DFT (PBEsol) gives the (10-10) face of barium rhodium antimonide BaRh2Sb (space group R-3m) (6.5 Å thin film) (remark: doubtful) a density of states within about 0.2 eV of the Fermi level of 1.004 states/eV per atom.

DFT (PBEsol) predicts that the (110) face of Mg2Sc3Cu intermetallic (space group P4/mmm) (9.2 Å thin film) has a density of states within about 0.2 eV of the Fermi level of 1.232 states/eV per atom.

r2SCAN+D3(BJ)-ATM predicts that NbVMo3 intermetallic (space group Cmcm) has a density of states within about 0.2 eV of the Fermi level of 0.530 states/eV per atom.

DFT (r2SCAN) predicts that the cobalt nickel indium antimonide CoNi2InSb (space group P-6m2) has a density of states within about 0.2 eV of the Fermi level of 0.855 states/eV per atom.

r2SCAN+SOC predicts that PtSbSe(010) (space group Pmn21) (20.7 Å thin film) has a density of states within about 0.2 eV of the Fermi level of 0.483 states/eV per atom.

HSE03 predicts that Zr3FeCu intermetallic (space group C2/m) has a density of states within about 0.2 eV of the Fermi level of 0.767 states/eV per atom.

DFT (PBEsol) predicts that ordered Hf0.5Ti0.5Ni(100) (space group P21/m) (9.5 Å thin film) has a density of states within about 0.2 eV of the Fermi level of 0.844 states/eV per atom.

DFT (PBEsol) gives the (110) surface of Y2PdAg (space group P4/mmm) (14.9 Å film) (remark: doubtful) a density of states within about 0.2 eV of the Fermi level of 0.707 states/eV per atom.

AM05 predicts that the (110) face of Sc2RuCo intermetallic (space group Fm-3m) (6.6 Å thin film) has a density of states within about 0.2 eV of the Fermi level of 1.329 states/eV per atom.

hybrid DFT (HSE06) predicts that the (11-20) face of titanium tungsten nitride TiWN2 (space group P3m1) (6.1 Å thin film) has a density of states within about 0.2 eV of the Fermi level of 0.285 states/eV per atom.

r2SCAN+rVV10 gives the (100) face of hafnium titanium vanadium oxide HfTiV2O8 (space group Cmmm) (9.7 Å thin film) a density of states within about 0.2 eV of the Fermi level of 0.092 states/eV per atom, a spin polarisation near the Fermi level of 100 % and a largest spin moment on one atom of 0.913 μB.

HSE12s predicts that the (100) face of tungsten phosphide W2P3 (space group C2/m) (10.4 Å thin film) has a density of states within about 0.2 eV of the Fermi level of 0.294 states/eV per atom.

hybrid DFT (HSE06) predicts that the (10-11) face of Ag3Cu2 intermetallic (space group R-3m) (12.0 Å thin film) has a density of states within about 0.2 eV of the Fermi level of 0.225 states/eV per atom.

DFT (r2SCAN) predicts that CrRh5 (space group P-62m) has a density of states within about 0.2 eV of the Fermi level of 1.130 states/eV per atom.

DFT (r2SCAN) predicts that a (001)-cut slab of Sr5Sn2 intermetallic (~8 Å thick, outermost Sn replaced by In) has a density of states within about 0.2 eV of the Fermi level of 0.885 states/eV per atom.

DFT (r2SCAN) predicts that the (110) surface of Pt4Au (space group I4/m) (13.3 Å film) has a density of states within about 0.2 eV of the Fermi level of 1.334 states/eV per atom.